Crystal, Case, Functional, Remark, Result
gas-phase dissociative electron attachment e⁻ + ZnEt2(NMe3) → ZnEt(NMe3) + C2H5⁻, -, r2SCAN-D4//ωB97X-D3(BJ), not checked against measurements, thermochemical reaction threshold ΔE(0 K) 3.07 eV
free-standing (001) slab of polar orthorhombic (Pca21) HfO2 with 6 cation layers, "polar axis c, with 1 HF taken up on each face per 26 Å² cell, faces named by its polarization as cut", LDA on r2SCAN+rVV10 geometries, not checked against measurements, energy of the parent bulk crystal relative to the bulk monoclinic (P21/c) phase 48.6 meV per cation
SiH2I(a) → SiHI(a) + H(a) on the Si-terminated (110) face of Mo5Si3, -, RPBE//rev-vdW-DF2, not checked against measurements, Δ_rE for separately adsorbed species -0.08 eV
gaseous AlMe(NMe2), name: (dimethylamido)(methyl)aluminium, r2SCAN-D4//ωB97X-D3(BJ), not checked against measurements, vertical ionization energy 7.24 eV; adiabatic ionisation energy 6.39 eV; electron affinity (vertical) 0.52 eV; electron affinity E(optimized neutral) − E(optimized anion) 0.85 eV; vertical detachment energy (VDE) of the anion 1.08 eV